{"compound": "Ni3Fe", "space_group": "I4/mmm, #139", "method": "rVV10", "density of states within about 0.2 eV of the Fermi level [states/eV per atom]": 0.999, "mean Fermi velocity [10⁵ m/s]": 2.365, "spin polarisation near the Fermi level [%]": -66.31, "largest spin moment on one atom [μB]": 2.711, "measured": "Fe0.25Ni0.75 (Pm-3m): ordered moment = 3.1 μB (single crystal, for Fe, 300 K, atomically ordered, neutron scattering)"}